DFT results

DFT (r2SCAN) gives the gallium 2p core state in hexagonal GaTe (reference: gallium, in space group 64) a binding energy E_B (E_VBM = 0) of 1117.31 eV, a chemical shift of the core level of 0.91 eV, an initial-state CLS of 0.25 eV and a screening contribution to the core-level shift of 0.66 eV.

r2SCAN + SOC gives holes in the valence band of Zn₃InGaO₆ (space group R3m) a Seebeck coefficient at 900 K and a carrier concentration of 1e+18 cm⁻³ of 739 μV/K, a Seebeck coefficient at 900 K and a carrier concentration of 1e+19 cm⁻³ of 542 μV/K, a Seebeck coefficient at 900 K and a carrier concentration of 1e+20 cm⁻³ of 344 μV/K and a Seebeck coefficient at 900 K and a carrier concentration of 1e+21 cm⁻³ of 155 μV/K.

r2SCAN and r2SCAN+rVV10 predicts that CaYCuTe2Se (space group Cmcm) has a static dielectric constant of 17.8.

DFT (r2SCAN) predicts that MgZn₂N₂ (space group P3̄m1) has a per-axis u_rms of N at T = 0 K of 5.7 pm, a per-axis u_rms of N at T = 300 K of 8.3 pm, a per-axis u_rms of Mg at T = 0 K of 5.8 pm, a per-axis u_rms of Mg at T = 300 K of 10.0 pm, a per-axis u_rms of Zn at T = 0 K of 4.4 pm and a per-axis u_rms of Zn at T = 300 K of 9.1 pm.

DFT (r2SCAN) gives BiMgO₂F (space group P4mm) a refractive index for light polarized perpendicular to the c axis of 2.039 and a refractive index n_c (E ∥ c) of 1.758.

DFT (r2SCAN) predicts that Sr₆Bi₂O₁₁ (space group P1) has a switching energy barrier ΔE (upper limit) of 73.3 meV atom⁻¹, an upper limit on the depth of the polar energy well of 33.7 meV atom⁻¹, an upper bound on the theoretical polarization switching field of 290 MV/cm and an energy difference ΔE (non-polar reference minus polar structure) of 70.0 meV atom⁻¹.

DFT (r2SCAN) predicts that MgHgSi₂P₄ (space group I4̄) has an electron Fröhlich parameter α_e of 0.270, a polaron binding energy for electrons of 10 meV, an electron polaron effective mass of 0.31 m_0 and an effective LO phonon energy ħω_LO of 37 meV.

DFT (r2SCAN) predicts that YSi₃N₅ (space group P2₁2₁2₁) (600 K) has a lattice thermal conductivity κ_L in the a direction of 3.0 W m⁻¹ K⁻¹, a phonon thermal conductivity along b of 2.9 W m⁻¹ K⁻¹ and a lattice thermal conductivity along the c axis of 2.4 W m⁻¹ K⁻¹.